According to DD-r2SCANH, GeBiTe3 in R-3, no. 148 (cell parameters taken from SiBiTe3) has a theoretical min. direct gap of 0.975 eV.
According to r2SCAN+D3(BJ), HfTe2 in P63mc, no. 186 (pressurized to 6 GPa) has a near-Fermi-level density of states (DOS, window half-width ≈ 0.2 eV) of 0.279 states/eV per atom.
According to r2SCAN, Nb3N in P-6m2 (remark: doubtful; without LO-TO splitting) has an ω_max(Γ) of 551 cm^-1.
At the r2SCAN level, Pt3Au2 in P-3m1 (+3% biaxial strain in the (11-20) plane) shows a cell volume per atom of 17 Å³/atom.
According to r2SCAN+SOC, TaW2MoSi8 in Cmmm, no. 65 has a near-Fermi-level density of states (DOS, window half-width ≈ 0.4 eV) of 0.192 states/eV per atom.
At the PBEsol level, TiAgF6 in P-1, no. 2 (+1.5% (001) biaxial strain, out-of-plane dimension fixed) shows a max. atomic spin moment m_s of 0.594 μB, a strain energy of 0.458 meV atom⁻¹ and a ⟨σ_∥⟩ (tension positive) of 0.340 GPa.
At the PBEsol+U level, Be2PbZnTe4 in P3m1 shows a cell volume per atom of 28 Å³/atom.
At the HISS level, CoMgSb in F-43m, no. 216 shows a wavenumber of the lowest-lying optical phonon at the Brillouin zone centre (negative if imaginary) of 197.2 cm^-1.
At the Hartree-Fock level, K2AgIrCl6 in P-3m1, no. 164 (under uniaxial strain of +0.5% in the [1-100] direction) (remark: without LO-TO splitting) shows an ω_max(Γ) of 316 cm^-1.
According to LDA, Be2CdPbSe4 in I-4 has a m_h* (harmonic average over directions) of 0.490 m_e.
According to HSE06, K5AgO2S in P4/mmm, no. 123 has a cell volume per atom of 28 Å³/atom.
At the PET-OMat-S (machine-learned potential) level, CuZr2Sb3 in P-4m2 (remark: without LO-TO splitting) shows an ω_max(Γ) of 195 cm^-1.
According to r2SCAN, Cd2Hg3Te5 in I-4m2, no. 119 has a cell volume per atom of 35 Å³/atom.
At the r2SCAN level, LaAuTe2 in Pnnm, no. 58 shows a formation energy from the elements of -1.2 eV/atom.
At the r2SCAN level, Fe2IrZn in P4/mmm, no. 123 shows a cell length a of 3.664 Å, a c-axis lattice parameter of 3.873 Å, a volumetric mass density of 11.80 g/cm3 and an avg. NN distance r_NN of 2.591 Å.
At the optB88-vdW level, HfTa2N in P4/nmm, no. 129 shows a near-Fermi-level density of states (DOS, window half-width ≈ 0.2 eV) of 0.681 states/eV per atom.